DFT results

| crystal | system | functional | remark | result |
|---|---|---|---|---|
| isolated Hf atom on substrate-free 1T-HfSe₂ single layer with a cross-layer Se vacancy pair on nearest-neighbour top and bottom sites | at its final position after adsorption | r²SCAN+rVV10 | - | Bader charge on the Hf atom 0.56 e; shortest Hf–Se distance d_min 2.57 Å; shortest Hf–Hf interatomic distance 2.91 Å |
| fluorinated monoclinic HfO2(001), with 7.6 bridging F per nm² | surface Hf atom (bonded to 4 O and 2 F, and to F of the adsorbate; 1.1 Å below the adsorbate-free surface's top heavy atom) beside reacted hexafluoroacetylacetone (enol) (split into C5HF6O2 (on Hf) and H (on O)), coverage 0.95 per nm² | r²SCAN on r²SCAN+rVV10 geometries | one of several forms of this termination; the surface is metastable, as it has a lower form; other products may be lower | Bader charge on Hf in the ground state 2.65 e; Bader charge of Hf with the core hole (hole charge included) 2.83 e |